{"formula": "Ge2SSe", "sg": "R-3m", "xc": "optB88-vdW", "remark": "doubtful: the gap is so narrow that the bands may be inverted", "direction-averaged hole mass mh (harmonic mean) [m_e]": 0.057}
{"formula": "monoclinic Al3In5P4As4", "sg": "No. 8", "xc": "DFT-PBEsol", "direction-averaged hole mass mh (harmonic mean) [m_e]": 0.144, "GH [GPa]": 33.51, "polycrystalline Young's modulus (Hill) [GPa]": 86.14, "Poisson's ratio (Voigt–Reuss–Hill average)": 0.285, "estimated Vickers hardness (empirical correlation) [GPa]": 5.060}
{"formula": "cubic Ga4ZnMgO8", "sg": "No. 216", "xc": "DFT (r2SCAN)", "direction-averaged hole mass mh (harmonic mean) [m_e]": 2.427}
{"formula": "Mo2SSe2Te", "sg": "P21/m", "case": "+2.4% biaxial strain in the (001) plane", "xc": "LAK", "direction-averaged hole mass mh (harmonic mean) [m_e]": 0.898}